Computed values

monoclinic ordered Sc0.5In0.25Ga0.25N (space group P2/m, monoclinic), +0.8% equibiaxial strain in (001)
functional: HSE06
calculated bandgap: 2.7 eV

monoclinic InGaAl4N3P3 (space group Cm, monoclinic), -1.5% uniaxial strain parallel to [100]
functional: PBEsol
calculated bandgap: 0.3 eV

trigonal RbLiSnCl6 (space group P312, trigonal), at p = 1 GPa
functional: r2SCAN+D3(BJ)
calculated bandgap: 3.6 eV

CsAcTeSe (space group R3m), -0.5% uniaxial strain along [11-20]
functional: HISS
calculated bandgap: 2.9 eV

monoclinic FrBrCl (space group C2/m, monoclinic)
functional: B3PW91
calculated bandgap: 3.8 eV

InB3P2As2 (space group Cm)
functional: HSE06
remark: doubtful
calculated bandgap: 0.8 eV

hexagonal RbBrF2 (space group P63/mmc, hexagonal), applied [0001]–[1-100] shear of +2.25%
functional: DD-RSH-CAM
calculated bandgap: 8.0 eV

Lu2AsPO8 (space group I-4m2)
functional: PBEsol
calculated bandgap: 4.1 eV

tetragonal ordered SrS0.75Se0.25 (space group P4/mmm, tetragonal), at p = 0.5 GPa
functional: PBEsol
calculated bandgap: 2.1 eV

rhombohedral CsRhSe2 (space group R3m, rhombohedral)
functional: r2SCANh
calculated bandgap: 1.8 eV

triclinic Si4S7O (space group P1, triclinic)
functional: HSE06
calculated bandgap: 3.5 eV

SnPtS2SeTe (space group P1)
functional: HSE06+D3(BJ)
calculated bandgap: 0.6 eV

tetragonal Rb2CaCl2I2 (space group I4/mmm, tetragonal), (001) plane strained biaxially by +2%, remaining dimensions unchanged
functional: HSE06
calculated bandgap: 5.1 eV

GeBiF5 (space group C2/c), on the lattice of SnBiF5
functional: HSE06
calculated bandgap: 4.0 eV

rhombohedral Sc2N (space group R-3m, rhombohedral)
functional: HSEsol
calculated bandgap: 0.0 eV

cubic TiPdSn (space group F-43m, cubic), using the HfPdSn cell parameters
functional: WC
calculated bandgap: 0.4 eV